Computed values

DFT-PBEsol run on rhombohedral Cu₆Al in R3̄, rhombohedral finished: formation energy from the elements = -0.04 eV per atom
DFT (r2SCAN) run on Ga4AlBP4Sb2 in Cm, on the lattice of Ga4AlBAs4Sb2 finished: me* = 0.10 m0